amorphous indium zinc oxide with an atomic In:Zn ratio of 2:1, In atom (bonded to 5 O; 2.82 Å from the defect) at interstitial H (charge -1; as a hydroxyl; nearest metals Zn at 2.4 Å, Zn at 2.6 Å, In at 2.7 Å, In at 2.8 Å and In at 2.8 Å) / LAK on r2SCAN geometries (remark: such values missed their lab check, which had only other elements; a learned potential made the glass; it may ionize in a larger cell; metals trap two of the electrons, and in HSE06 such forms are almost never as stable as charge +1) / ¹¹⁵In NQCC (C_Q) -93 MHz
2H-MoSe2 (P63/mmc) substitutionally doped with iron to 6.7×10²⁰ cm⁻³ (4.17% of the molybdenum sites), layered bulk, q = 0 dopants in a periodic supercell, cell fixed at the host r2SCAN+rVV10 lattice, dopant site mm2, spin-orbit coupling not included / r2SCAN on r2SCAN+rVV10 geometries (remark: not checked against measurements; another form is close in energy, and other methods may prefer it; one dopant per cell can't show mixed charge states) / ratio of free-carrier concentration in the host bands to dopant concentration 0.00
zinc-blende GaSb in F-43m, point defect Va_Ga, total magnetization (μB): 1 for q = -2, 0 for q = -3 / HSE06 + one-dimensional multiphonon theory (remark: other routes probably dominate; such values missed their lab check badly, and real capture can be far faster) / electron capture cross section by direct multiphonon emission at 300 K for the defect in charge state -2 4.8e-19 cm² / electron capture cross section by direct multiphonon emission at 150 K for the defect in charge state -2 1.7e-20 cm² / electron capture cross section by direct multiphonon emission at 450 K for the defect in charge state -2 1.6e-18 cm² / C_n (300 K, direct multiphonon capture, defect charge q = -2 before capture) 3e-11 cm³/s / activation energy of the electron capture cross-section near 300 K, charge state -2 0.10 eV
gaseous MgCp(SiMe3)⁻, doublet, anion of: (cyclopentadienyl)(trimethylsilyl)magnesium / ωB97X-D3(BJ) (remark: the ion is at best metastable) / minimum Mg–C distance between central atom and ligand 2.438 Å / max. central atom-ligand distance d(Mg-C) 2.533 Å / d(Mg–Si) 2.623 Å / Cg–Mg–Si angle (Cg = Cp ring centroid) 116 °
the reaction SiH2Cl2* → SiHCl2* + H* on Si-terminated tetragonal WSi2(112) precovered with 14.5 Si per nm², 1.24 nm² cell / harmonic transition-state theory on optB88-vdW//rev-vdW-DF2 (remark: the same calculation in rev-vdW-DF2 missed its lab check on clean surfaces' barriers; the surface itself rearranges; the layer rearranges into a lower form than its reference; the search may have missed a lower arrangement of the layer) / log10 of the fraction of gas-phase collisions with the surface that lead to reaction at 300 °C -1.0
Ti2CN in I41/amd, Mn hopping between interstitial positions, ordered phase of the alloy / PBEsol on r2SCAN geometries (remark: not checked against measurements) / energy barrier for migration parallel to [100] 0.28 eV / 3D migration barrier 0.95 eV / highest saddle-point energy along the Mn diffusion path relative to bulk Mn 6.58 eV
Si2CN4 in Aea2, point defect La_C / r2SCAN with HSE06 band edges + a polaron self-interaction correction (remark: less sure for a partly filled d or f shell; the host's gap may be too narrow; this method missed its lab check) / (0/-) level relative to the valence band maximum 2.69 eV / (0/-) level's depth below the conduction band minimum 3.08 eV
t-phase ZrO2 (space group P42/nmc) with 6.25 cation% Mg and 6.25 cation% Mo, stress-free, Zr28Mg2Mo2O64 SQS supercell, one configuration / r2SCAN (remark: not checked against measurements) / shortest axis of the pseudocubic unit cell 5.089 Å / length of the middle pseudocubic axis 5.108 Å / largest of the three pseudocubic cell lengths 5.229 Å